Simulation summary

Task: estimate the QSGW result for SnSrP2O8 (C2/m).
Answer: calculated Eg (direct) 8.301 eV